Calculated properties

Nb3TeCl7 (space group P3m1) / hybrid DFT (HSE06) / computed direct gap Eg^dir: 1.58 eV